Calculated properties

Q: What does DFT (r2SCAN) give for a free-standing 1.29 nm thick (100) film of NiAl [Pm-3m] (9 atomic layers, both faces Al-terminated, with 6.1 N atoms/nm² adsorbed in an ordered layer on the top face)?
A: The vertical distance of nitrogen above the slab's uppermost atom is 0.51 Å, the d_min(N_ads–Al) is 2.09 Å and the d_min(N_ads–Ni) is 2.11 Å.

Q: What does hybrid DFT (HSE06) give for Nb2SnC MAX phase [P63/mmc] (remark: not checked against measurements)?
A: The spin-summed Fermi surface area is 25.9 Å⁻², the average Fermi velocity is 8.12 ×10⁵ m/s and the DOS at E_F is 0.341 states/(eV atom).

Task: estimate the hybrid DFT (HSE06) result for Mo at an interstitial site (Mo_i) in baddeleyite-type HfO2 (charge +1, spin 1/2, about C1 symmetry, nucleus: Hf with 7 O at 2.10 to 2.26 Å, 2.85 Å from the atom with the most spin).
Answer: ∫(ρ↑ − ρ↓) dV over the atom's Voronoi cell 0.006 electrons and N_d↑ − N_d↓ in the atom's PAW sphere 0.006 electrons

Task: estimate the DFT (r2SCAN) result for the Σ7 (41-50) twin boundary in WC-type MoP.
Answer: min. Mo-Mo interatomic distance, d_min 2.93 Å, shortest Mo–P interatomic distance 2.34 Å and min. P-P interatomic distance, d_min 2.81 Å

Q: What does rev-vdW-DF2//r²SCAN+rVV10 give for SiMe3(NMe2) adsorbed on diamond(100)-(2×1), with one H on each dimer atom (molecularly adsorbed at 0.99 per nm²) (remark: not checked against measurements)?
A: The E_slab+ads − E_slab − E_ads,free is -0.46 eV.

Task: estimate the binary-encounter-Bethe (BEB) theory on Hartree-Fock orbitals with an ωB97M-V threshold result for gaseous NFBr (name: bromofluoronitrogen) (remark: not checked against measurements).
Answer: peak total electron-impact ionisation cross-section 5.99 Å² and electron impact energy at maximum σ_ion 84 eV

Task: estimate the DFT (PBEsol) result for the band of the Si-Cl stretch of Cl bonded to Si (mixed with the motion of the slab's own bonds; one mode per cell) at the reacting site after the step SiH3Cl(g) → SiH3* + Cl* (at two bonded surface atoms (bare Si and bare Si)) on Si(110) surface with all other sites capped by H (slab model with a cell area of 1.3 nm²) (remark: the product may have lower forms).
Answer: mean bond length ⟨r⟩ of the stretching bonds 2.096 Å

Q: What does B2GP-PLYP-D3(BJ)//ωB97X-D3(BJ) give for the gas-phase dissociative electron attachment e⁻ + HCNH → HNC + H⁻ (parent molecule: iminomethyl radical) (remark: not checked against measurements)?
A: The E_th (thermochemical, 0 K) is 0.85 eV.

Q: What does r²SCAN+rVV10//rev-vdW-DF2 give for the reaction Ta(NH2)I* → Ta(NH2)* + I* on N-terminated ε-TaN(10-11) (remark: this method puts whole depositions too far uphill)?
A: The ΔE_rxn (species adsorbed separately) is 0.02 eV.

Task: estimate the RPBE result for Rh-site Al at the coincidence interface of RhAl(110) on O-terminated α-quartz SiO2(0001) (1.25 nm² per antisite atom, 10:6 surface unit cells, rotation angle 0°, misfit strains of 0.9% and -1.1% taken up by SiO2) (remark: the same calculation in r2SCAN missed its lab check; an idealized interface, with no sites tried inside the SiO2; the partner has distorted; the conductor would break within itself first; the fracture surfaces are metastable; the bare oxygen-rich face may have a lower form).
Answer: Rice–Wang ΔW_sep per antisite atom (RhAl fracture surface, < 0 embrittling) 0.83 eV

Q: What does DD-RSH-CAM give for a substitutional Sn impurity at the Ta site (Sn_Ta) in B-Ta2O5 (remark: this method missed its lab check on levels)?
A: The E_ZPL (electron capture, initial charge 0) is 3.82 eV, the Franck–Condon shift for electron capture at charge 0 is 1.79 eV, the mean energy of the phonons coupled to electron capture by a center of charge 0 is 50 meV, the lower limit of the Huang-Rhys parameter for electron capture at q = 0 is 35.9, the classical energy barrier to non-radiative electron capture by the defect in charge state 0 is 0.58 eV and the PL band maximum ħω_max for radiative capture of a CBM electron in charge state 0 is 2.03 eV.

Q: What does DFT (r2SCAN) give for a Zn atom (bonded to 5 O; 3.30 Å from the defect) at an O vacancy holding one H (charge -1; as H on metal; the missing O was bonded to 1 In, 1 Ga and 2 Zn; nearest metals Ga at 1.9 Å, Zn at 2.1 Å, In at 2.3 Å, Ga at 2.4 Å and Zn at 2.5 Å) in amorphous InGaZnO4 (cooled at 270 K/ps) (remark: not checked against measurements; a learned potential made the glass; metals trap two of the electrons, and in HSE06 such forms are almost never as stable as charge +1; without the cell's charged background, about 0.2 eV higher per unit of positive charge; with the core hole its sign may differ)?
A: The initial-state contribution to the Zn 1s binding energy shift from the average over Zn atoms in the defect-free film is -0.17 eV and the initial-state Zn 1s core-level shift (CLS) from the same atom's binding energy in the pristine structure is 0.15 eV.

Q: What does r²SCAN+rVV10 give for polar orthorhombic (Pca21) HfO2 with Al on 6.25% of the cation sites, Y on 6.25% of the cation sites and compensating vacancies on 3.12% of the O sites (stress-free, one quasi-random Hf28Al2Y2O62 cell) (remark: not checked against measurements; the polar phase is strongly distorted)?
A: The lattice parameter a is 5.195 Å, the b is 5.050 Å and the unit-cell parameter c is 5.052 Å.

Task: estimate the scalar-relativistic Hartree-Fock result for the Ga + Te system (two neutral atoms in free space) (lowest-energy state found, zero impact parameter, as a function of c.m. collision energy) (remark: not checked against measurements).
Answer: turning-point distance for a collision energy of 1000 eV 0.650 Å and turning-point distance for a collision energy of 3000 eV 0.4628 Å

Q: What does hybrid DFT (HSE06) give for the B–Ge complex (B_Si–Ge_Si) in quartz (SiO2) [P3221, No. 154] (charge 0, spin 1/2, about C1 symmetry, nucleus: Si with 4 O at 1.61 to 1.62 Å, 3.92 Å from the atom with the most spin)?
A: The ∫(ρ↑ − ρ↓) dV over the atom's Voronoi cell is 0.000 electrons.

Task: estimate the RPBE result for 5-atom Ni cluster on the Mo(110) surface (adsorbed without reacting with the surface) (remark: the same calculation in r2SCAN+rVV10 missed its lab check).
Answer: energy of the heaped or upright form less the flat-lying form 1.02 eV

Q: What does r²SCAN+rVV10 give for the head-to-tail 90° (101) wall in oIII-phase (Pca21) Hf0.5Zr0.5O2 (a twin that exchanges a and c, by the operation (c,-b,a), cations ordered in planes that alternate along b) (remark: not checked against measurements)?
A: The computed energy band gap (of a single domain, on the supercell's k-mesh) is 4.56 eV, the computed energy band gap (with the walls, on the supercell's k-mesh) is 4.12 eV, the ΔE_v (relative to single domain) is 0.31 eV, the ΔE_c relative to a single domain is -0.13 eV and the size of the potential step across the wall is 0.13 eV.

Task: estimate the PBE0-D3(BJ)//ωB97X-D3(BJ) result for the gas-phase reaction e + TeO2Br2 → TeO2Br + Br⁺ + 2e (remark: not checked against measurements).
Answer: E_th (thermochemical, 0 K) 13.44 eV

Q: What does HISS give for As on Si's site next to a vacancy of C in 4H-SiC [P63mc] (on the hexagonal site of Si and the quasi-cubic site of C, net spin 1 μB at charge 0 and 0 μB at charge -1) (remark: such barriers missed their lab check, and real ones can be far lower)?
A: The classical barrier for electron capture at charge state 0 (configuration-coordinate diagram) is 0.10 eV and the nonradiative electron capture barrier in the Marcus approximation, charge state 0 before capture is 0.02 eV.

Task: estimate the DD-r²SCAN result for C at an interstitial site (C_i) in sapphire (Al2O3) (net magnetization 0 μB (q = +4), 1 μB (q = +3), metastable geometry for q = +3) (remark: the same atoms are lower as another defect; an unsure charge correction).
Answer: ΔQ in the one-dimensional configuration coordinate diagram (+4/+3) 2.78 amu^½ Å and largest shift in atomic position between the relaxed +4 and +3 charge states 0.28 Å

Task: estimate the DFT (r2SCAN) result for yttrium- and gadolinium-doped HfO2 in the nonpolar Pbcn o-phase (3.12% and 3.12% of cation sites, respectively) with a compensating oxygen deficiency of 1.56% of the O sites (relaxed lattice parameters and positions (zero stress), one Hf30YGdO63 SQS, no configurational averaging) (remark: not checked against measurements; 4f levels left out).
Answer: computed energy band gap (counting any defect levels) 3.87 eV

Q: What does RPBE//rev-vdW-DF2 give for Ni(cyclo[C(CHCH3)CHCHCHCH])(EtCp) adsorbed on Ni/Si-terminated NiSi(111) (remark: the same calculation in rev-vdW-DF2 missed its lab check; some starts fell apart, so it may be short-lived)?
A: The reaction energy of formation from solid nickel, gaseous CH4 and gaseous H2 is 16.64 eV.

Q: What does DFT (r2SCAN) give for a substitutional Cr impurity at the Al site (Cr_Al) in zinc blende AlAs [F-43m, No. 216]?
A: The chromium Bader net charge at a total defect charge of +1 is 1.05 e, the chromium Bader net charge at a total defect charge of 0 is 1.04 e and the chromium Bader net charge at a total defect charge of -1 is 0.94 e.

Task: estimate the r²SCAN-D4/SMD//B3LYP-D4 result for the aqueous cleavage of the Si-O bond of Si(OH)-O at a corner of the cube Si8O12, whose other corners bear H (a cluster model of SiO2) by water (associative mechanism, in pure water, 3 extra water molecules treated explicitly) (remark: this method missed its lab check).
Answer: Gibbs energy of activation at 25 °C taken as the largest increase from the reactants or any preceding minimum 86.6 kJ/mol and log10 of the pseudo-first-order Eyring rate constant per bond in s⁻¹ at 25 °C in pure water -2.4